- MnRhBi3 (#65), (010)-oriented surface: r²SCAN WF 3.96 eV
- RbCd4As3 (R-3m), (0001) surface: r²SCAN WF 1.21 eV